At the HSEsol level, Al₅Ag₃ (P4mm, No. 99) shows a density of states within about 0.4 eV of the Fermi energy of 0.259 states/eV per atom.
At the r2SCAN+rVV10 level, an iron-for-platinum substitution (Fe_Pt) (site 1 of 2) in Pt₂IrLa₃ (C2/m, No. 12) (1 in 12) shows a density of states within about 0.4 eV of the Fermi energy of 0.596 states/eV per atom, a near-EF spin polarization of -1.30 %, a net magnetic moment of the simulation cell (spin only) of 1.954 μ_B and a maximum spin magnetic moment on a single atom of 2.677 μ_B.
According to TPSS, Hf2Fe2IrRhAlIn (I212121) has a density of states within about 0.4 eV of the Fermi energy of 0.291 states/eV per atom.
According to r2SCAN+rVV10, HfIrRhNi (Pmmm) has a density of states within about 0.4 eV of the Fermi energy of 0.790 states/eV per atom.